{"compound": "zinc-blende ZnSe", "method": "DFT (r2SCAN)", "on-site force constant of Se (in any direction) [eV/Å²]": 8.8}